Calculated properties

compound & system & method & remark & charge state stable for all Fermi levels in the Ge band gap [e] \\
\hline
O_i in the interfacial region of Al$_2$O$_3$ on Ge(001) & 6.7 Å into the Ge from interface 2, the lower (001) face of Ge against Al2O3, bonded to 2 Ge at charge 0 & r²SCAN & one site in one model; shallow levels aren't counted & 0.00 \\